Computed values

[HSE06] FeCo3 (Pm-3m, cubic) (remark: doubtful: it includes the strain energy of another functional's geometry): ΔH_mix from the Fm-3m end members Fe and Co = -499.4 meV atom⁻¹